Compound; Symmetry; Case; Functional; Remark; Net magnetic moment [μB/atom]
PdCo2; P-3m1; -; PBE; -; 1.3
MnZn; Pm-3m; -; BLYP; -; 1.5
double perovskite Ba2ZnOsO6; -; at 3 GPa; LDA; -; 0.2
Fe2AsBr; R-3m; -; AM05; -; 1.0
La2BiNiO6; P4/mmm; -; LDA+U; -; 0.2
Sr2Mn2O5; P4/mmm; Cmmm symmetry prior to relaxation; LDA; not the ground state; 0.8
Li4NbCu3O8; C2/m; -; revPBE; -; 0.0
Cu2Mn2AsSb; P2_1/m; -4.5% [100] uniaxial strain, lateral dimensions fixed; PBE; -; 1.2